crystal	symmetry	method	remark	result
MgHf(BO3)2	No. 148	r²SCAN+rVV10	-	hole self-trapping energy 0.798 eV; depth of the self-trapped hole's level 2.20 eV
CaB2C6	No. 42	r2SCAN meta-GGA	no self-trapped carrier was found	hole self-trapping energy 0.00 eV
ordered AlSb0.5P0.5	No. 122	r²SCAN+rVV10	no self-trapped carrier was found	hole self-trapping energy 0.00 eV
copper(I) orthovanadate (Cu3VO4)	No. 121	r2SCAN meta-GGA	no self-trapped carrier was found	hole self-trapping energy 0.00 eV
sapphire (aluminum(III) oxide)	-	r2SCAN meta-GGA	-	hole self-trapping energy 0.805 eV; depth of the self-trapped hole's level 2.33 eV
indium pyrosilicate (In2Si2O7)	No. 227	r2SCAN meta-GGA	-	hole self-trapping energy 0.55 eV; depth of the self-trapped hole's level 1.51 eV; depth of the level of a hole self-trapped on O 1.51 eV
titanium oxide sulfate (TiO(SO4))	No. 62	r2SCAN meta-GGA	-	hole self-trapping energy 0.637 eV; depth of the self-trapped hole's level 1.64 eV
CdGa4Sb4S	No. 82	r2SCAN meta-GGA	no self-trapped carrier was found	hole self-trapping energy 0.00 eV
Zn3TeS2	No. 9	r2SCAN meta-GGA	no self-trapped carrier was found	hole self-trapping energy 0.00 eV
RbLiSe2O7	P-1	r2SCAN meta-GGA	-	hole self-trapping energy 0.971 eV; depth of the self-trapped hole's level 2.52 eV
BeCdSi2P4	No. 82	r2SCAN meta-GGA	no self-trapped carrier was found	hole self-trapping energy 0.00 eV
BaGeTeO6	No. 149	r2SCAN meta-GGA	-	hole self-trapping energy 0.957 eV; depth of the self-trapped hole's level 2.68 eV
KCa(CO3)F	P-6m2	r²SCAN+rVV10	-	hole self-trapping energy 0.847 eV; depth of the self-trapped hole's level 2.12 eV
BaLaAuS3	No. 63	r²SCAN+rVV10	no self-trapped carrier was found	hole self-trapping energy 0.00 eV
Mg3MoO6	No. 148	r2SCAN meta-GGA	-	hole self-trapping energy 0.948 eV; depth of the self-trapped hole's level 2.30 eV
Cd2Si2Sb3P	No. 5	r2SCAN meta-GGA	no self-trapped carrier was found	hole self-trapping energy 0.00 eV